First-principles data

non-crystalline In-Zn oxide of metal composition In:Zn = 1:3, O atom (neighbours Zn at 1.90 Å (which has 4 O), Zn at 1.95 Å (4 O), Zn at 2.01 Å (4 O), In at 2.16 Å (5 O)), pristine, quenched model 7, 1 eV broadening, energies calibrated against the measured ZnO peak by r2SCAN with a full core hole (remark: such values missed their lab check; a learned potential made the glass) → onset of the O K-edge absorption (where the cross-section reaches 0.25 Mb) 532.17 eV, centroid of the O K-edge absorption (over 528 to 548 eV) 538.53 eV, peak energy of the O K-edge absorption (1st of 2 peaks) 537.1 eV, peak energy of the O K-edge absorption (2nd of 2 peaks) 541.5 eV
HfO$_{2}$ (polar orthorhombic, No. 29) doped with Sc and P on 3.12% and 3.12% of the cation sites respectively, fully relaxed, one Hf$_{30}$ScPO$_{64}$ special quasirandom structure (SQS), single-domain, x_1 along the long axis and x_3 along P, with P referenced to fluorite by LDA (remark: not checked against measurements) → piezoelectric constant e33 -1.31 C/m², piezoelectric constant e31 -1.42 C/m², piezoelectric constant e32 -1.40 C/m², piezoelectric constant e15 -0.15 C/m², piezoelectric constant e24 0.69 C/m²
low-density amorphous InGaZnO$_{4}$ (5.53 g/cm³), O atom (neighbours Ga at 1.78 Å (which has 4 O), Ga at 1.79 Å (4 O); 2.94 Å from the defect) at interstitial H (charge -1; as H on metal; nearest metals Ga at 1.5 Å, Ga at 2.7 Å, Ga at 2.8 Å, Ga at 3.2 Å and Zn at 3.3 Å) by r2SCAN ΔSCF (remark: not checked against measurements; a learned potential made the glass; usually not the lowest form at this charge; includes a lasting rearrangement of the glass; without the cell's charged background, about 0.2 eV higher per unit of positive charge) → core-level O 1s binding-energy shift (relative to its element's mean in the defect-free film) -0.85 eV
AlN, defect pair of Sc replacing Al and S replacing N (Sc$_{\mathrm{Al}}$–S$_{\mathrm{N}}$), charge 0, spin 1/2, about Cs symmetry, nucleus: Al with 4 N at 1.84 to 1.91 Å, 3.1 Å from the atom with the most spin, mean of 2 alike by r2SCAN on HSE06 geometries → net spin on the atom (in its Voronoi cell) 0.038 electrons
monoclinic (P21/c) ZrO$_{2}$ with N on 1.56% of the anion sites and H on 1.56% of the anion sites, variable-cell relaxation to zero stress, Zr$_{32}$O$_{62}$NH supercell by HSE06 (remark: not checked against measurements) → theoretical band gap (counting any defect levels) 4.98 eV
the aqueous oxidation of the Cd-Se bond of Cd(OH)(H2O)2-SeH (a cluster model of CdSe) by Br2, 3 further explicit waters, etchant at 1 mol/L, multistep oxidation by PBE0-D3(BJ)/SMD//B3LYP-D4 (remark: this method missed its lab check; rough, as its top isn't a saddle; the metal has fewer neighbors than in many solids, so may react far more easily than its film; the metal may hold too few waters; ωB97M-V's barriers on metals are below measured ones) → Gibbs energy barrier at 25 °C (largest rise from the reactants or any minimum reached first) 14.0 kJ/mol, log10 of the Eyring rate per bond in s⁻¹ (25 °C, 1 mol/L of etchant) 10.3
α-quartz SiO2 (P3221), S on O's site next to interstitial F, charge 0, spin 1/2, about C1 symmetry, nucleus: Si with 3 O at 1.60 to 1.61 Å and 1 S at 2.09 Å, 2.09 Å from the atom with the most spin by HSE06 (remark: the isotropic part lacks core polarization) → principal ²⁹Si hyperfine value (smallest in size) 26.2 MHz, principal ²⁹Si hyperfine value (middle in size) 27.6 MHz, principal ²⁹Si hyperfine value (largest in size) 28.4 MHz
CH$_{3}$C* on Al-terminated NiAl(100) by optB88-vdW//rev-vdW-DF2 (remark: the same calculation in rev-vdW-DF2 missed its lab check; some starts fell apart, so it may be short-lived) → formation energy (against CH4(g) and H2(g)) 1.30 eV